NiSi, (001) film, about 9 Å thick / optB88-vdW / computed energy gap: 0.00 eV
ordered Sn0.5Ge0.5O2 (No. 65) / PBEsol+D3(BJ) / computed energy gap: 0.72 eV
ordered In0.5Al0.5N(110) surface (No. 122), 10.0 Å thick layer / PBE0@PBE / computed energy gap: 2.80 eV [lab value: In0.5Al0.5N (alloy, wurtzite, P63mc): optical gap 2.56 eV (film, sputtered on sapphire, degenerate n-type 10^20-10^21 cm-3, Burstein-Moss shifted)]
ordered Sn0.2Ge0.8S1.4Se0.6, isolated sheet / PBEsol / computed energy gap: 0.19 eV
Y2SeTe2 (No. 38) / HSE06@PBE / computed energy gap: 1.30 eV
SnSi3C4 (P-43m) / PBE / computed energy gap: 1.75 eV
Cd2SSe (P4/mmm) / RPBE / computed energy gap: 0.00 eV
IrCu (P-6m2) / PBE / computed energy gap: 0.00 eV
GaAl5P2As3Sb (No. 8) / LDA / computed energy gap: 0.88 eV
Be2CdZnTe2Se2 (Cm) / HSE06 / computed energy gap: 2.33 eV
ordered PtSe0.25S1.75, isolated sheet / GLLB-SC / computed energy gap: 2.62 eV
ordered Sr0.5Ca0.5BrCl (No. 160) / HSE06@PBE / computed energy gap: 5.72 eV
PbSr (No. 63) / r2SCAN / computed energy gap: 0.00 eV
ordered GaP0.5As0.5(11-20) surface (No. 156), 7.8 Å thick layer / HSE06@PBE / computed energy gap: 2.17 eV [lab value: bulk GaP0.5As0.5 (alloy, F-43m): band gap 2.05 eV]
NiS2 (No. 62) / WC / computed energy gap: 0.00 eV [lab value: NiS2 (vaesite, Pa-3): band gap 0.27 eV (300 K, approximate value)]
TiSiC2 (No. 156) / PBE / computed energy gap: 1.05 eV